Computed values

Compound; Case; Functional; Remark; Initial-state Ga 1s binding-energy shift (relative to its element's mean in the defect-free film) [eV]; Initial-state Ga 1s binding-energy shift (relative to the same atom without the defect) [eV]
a-In-Ga-O (cation ratio In:Ga = 1:5); "Ga atom (bonded to 5 O; to 4 O without the defect; 3.73 Å from the defect) at interstitial H (charge +1; as a hydroxyl; nearest metals Ga at 2.3 Å, Ga at 2.6 Å, Ga at 2.8 Å, Ga at 2.8 Å and Ga at 2.8 Å)"; r2SCAN; "not checked against measurements; a learned potential made the glass; without the cell's charged background, about 0.2 eV higher per unit of positive charge; with the core hole its sign may differ"; 0.39; -0.13